DFT results

Calculations on an In_Zr center in monoclinic ZrO2 (P2_1/c) (charge +1, spin 1, about C1 symmetry, nucleus: Zr with 7 O at 2.08 to 2.21 Å, 3.75 Å from the atom with the most spin) with r2SCAN on HSE06 geometries (remark: a lower, rearranged state exists; the isotropic part lacks core polarization; in a test radical the isotropic part was over 25% off the all-electron value) yield an axial ⁹¹Zr hyperfine coupling b (A∥ = a + 2b) of -0.28 MHz.
With r2SCAN on HSE06 geometries, we obtain for Sc on Hf's site next to a vacancy of O in HfZrO4 (Pc) (polar orthorhombic phase, Hf and Zr in alternate (001) planes, charge 0, spin 1/2, on the O site with 2 Hf and 1 Zr at a mean 2.11 Å, about C1 symmetry, nucleus: Zr with 6 O at 2.02 to 2.22 Å, with the most spin) (remark: the isotropic part lacks core polarization; in a test radical the isotropic part was over 25% off the all-electron value) an axial ⁹¹Zr hyperfine coupling b (A∥ = a + 2b) of -10.2 MHz.